Simulation summary

We ran transition-state theory on optB88-vdW//r²SCAN+rVV10 (no better than guessing on published processes) on the initial uptake of bis(ethylcyclopentadienyl)ruthenium after the inhibitor butylamine (100 Pa; a layer with a one-molecule gap in each cell wherever it stays) on bare Ru(0001) versus methylated amorphous SiO2 (a model of SiOCH), with 2.8 Si-CH3 and 1.4 OH per nm² (precursor at 10 Pa) (remark: r2SCAN+rVV10 missed its lab check on sticking probabilities; first steps on ideal surfaces, not a film's selectivity; one patch of a glass that a learned potential made; the limits are for a further step that takes 1 s or no time; the slab may have a lower form; this approach missed its lab check on selectivity; uptake on Ru(0001) may be too high; uptake on SiOCH may be too high) and found that its lower limit of log10 of the uptake-rate ratio Ru(0001)/SiOCH at 150 °C is 14.4 and its upper limit of log10 of the uptake rate on Ru(0001) over that on SiOCH at 150 °C is 18.1.